Computed values

At the r2SCAN level, Cl substituting for S in Fe2SSe (P4mm) (1 in 8) (remark: doubtful) shows a near-Fermi-level density of states (DOS, window half-width ≈ 0.4 eV) of 0.610 states/eV per atom.